Simulation summary

HSEsol+SOC predicts that CaAg₃Zn₂ [Cmmm] has a calculated band-gap energy of 0.00 eV.
r²SCAN gives Sc2NiAs [Amm2] (-1% biaxial strain in the (001) plane) a lowest Γ-point phonon frequency excluding acoustic modes (imaginary reported as negative) of 135.5 cm-1.